Simulation summary

At the r2SCAN+D4 level, B2Te5 (space group I4/m) (remark: without LO-TO splitting) shows a highest zone-center phonon frequency of 637 cm⁻¹.
At the PBE+D3(BJ) level, rhombohedral ScInSe2Te (space group R3m, No. 160) shows a formation energy of -0.94 eV per atom.
According to LDA (VWN), monoclinic Hf4TiN5 (space group C2/m, No. 12) has a density of states within about 0.2 eV of the Fermi level of 0.352 states/eV per atom.
According to r2SCAN+rVV10, monoclinic PdNi3GeSi3 (space group Pm, No. 6) (uniaxially strained by -2% along [010]) has a density of states within about 0.2 eV of the Fermi level of 0.317 states/eV per atom.
According to HSEsol, Ga4SbAs2P (space group P-42m) (+3% biaxial strain in the (001) plane) (remark: doubtful: the step to a band edge, which was taken from another method's bands, may not hold here) has a computed band gap of 0.00 eV.
At the MACE-MPA-0+D3(BJ) (machine-learned potential) level, 2H-CuGaO2 shows a lowest optical phonon at the zone centre (negative if imaginary) of 48.39 cm⁻¹.
According to DFT (LDA), In2BNAs2 (space group P3m1) (at 4.5 GPa) has a computed band gap of 0.00 eV.
According to revPBE, trigonal SnSi3 (space group P3m1, No. 156) ((0001) biaxial strain, ε_∥ = +1.6%, ε_⊥ = 0) has a computed band gap of 0.00 eV.